Simulation summary

| Formula | Symmetry | Case | Functional | Result |
|---|---|---|---|---|
| L12 Pt3In | Pm-3m | +1.6% uniaxial strain along [110] | LDA | D(E) averaged from about 0.2 eV below to about 0.2 eV above EF 0.735 states/eV per atom; avg. Fermi velocity vF 4.013 10⁵ m/s; E_strained − E_unstrained 2.665 meV per atom; longitudinal stress in uniaxial tension (+) or compression (−) 3.025 GPa |
| TaW5Re | Fmm2 | - | LDA | D(E) averaged from about 0.2 eV below to about 0.2 eV above EF 0.620 states/eV per atom |
| trigonal MgPd3Cu2 | P-3m1 | biaxially strained by +4.5% in the (10-10) plane | r2SCAN-L | E_strained − E_unstrained 31.32 meV per atom; mean biaxial stress (tension positive) 7.541 GPa |
| Rb2FeF5 | P4/mmm | - | LDA+U | net magnetic moment μ 0.00 μ_B/atom |